LaInOSe₂ (space group P4/nmm), (100) face, film 8.2 angstroms in thickness | PBEsol | E_vac − E_CBM: 3.34 eV
lanthanum orthoantimonate (space group I4₁/a), (001) face, film 5.8 angstroms in thickness | PBEsol | ionization energy: 6.97 eV
Ba₂ZnSn (space group P2₁/m), (010) face, film 9.6 angstroms in thickness | HSE06 | ionization energy: 2.59 eV
Hf₂IrCo₂ (space group P4/mbm), (100) face, film 9.9 angstroms in thickness | r²SCAN | total magnetic moment per atom: 0.41 μB/atom
Y2ScAlO6 (space group R-3), (11-20) surface, 5.5 Å film | HSE06 | E_vac − E_CBM: 1.97 eV
Sr₂Cu₃S₄O (space group Imm2) | LDA (remark: doubtful: the cell and its end members may not have kept one structure) | energy of mixing ΔE_mix (reference states: Sr₂Cu₃O₅ and Sr₂Cu₃S₅, both in space group Immm): 90.02 meV atom⁻¹
Cs2MgFeC6N6 (space group Fm-3m) | MN12-SX | theoretical widest band gap in the vicinity of the Fermi level: 5.222 eV | theoretical HOMO-LUMO gap: 5.222 eV
AgIn₃ (space group Pm3̄m), neutral silver-on-indium antisite defect (AgIn) (8-fold site), 24-atom simulation cell | r2SCAN-L (remark: doubtful) | density of states within about 0.4 eV of the Fermi energy: 0.405 states/eV per atom
La₂Pd₄InAl₃ (space group C222), neutral aluminum vacancy (VAl) (5-fold site), 30-atom simulation cell | OFR2 | density of states within about 0.4 eV of the Fermi energy: 0.638 states/eV per atom
In₆TeSeF₁₄ (space group Cm) | rev-vdW-DF2 | me*: 0.51 m₀
Rh₅NiIn₆ (space group P2/m), (001) face, film 6.8 angstroms in thickness | optB88-vdW | theoretical bandgap: 0.00 eV
PtS₂Cl₂ (space group C2/m), atomically thin sheet, N = 3 layers | LDA | ionization energy: 6.88 eV
BiSF (space group P3m1), atomically thin sheet, N = 2 layers | r2SCAN+rVV10 (remark: doubtful) | E_vac − E_CBM: 5.99 eV
NbCoGe (space group Pnma) | r2SCAN+rVV10 | density of states within about 0.4 eV of the Fermi energy: 0.525 states/eV per atom
Sr₃LaFe₄O₁₂ (space group Im3̄m), neutral lanthanum-on-strontium antisite defect (LaSr), 40-atom simulation cell | PBEsol (remark: doubtful) | degree of spin polarisation around EF: -51.84 %
HfV₂P (space group Cmcm) | BEEF-vdW (remark: doubtful: it includes the strain energy of another functional's geometry) | ΔEf: -0.79 eV atom⁻¹